Q: What does LAK give for Ba2 Mg1 Se3 (Immm)?
A: The volume is 32 Å³/atom.

Task: estimate the MACE-MPA-0 (machine-learned potential) result for Cu2 In1 Pt2 Sn1 (I4mm).
Answer: volume 17 Å³/atom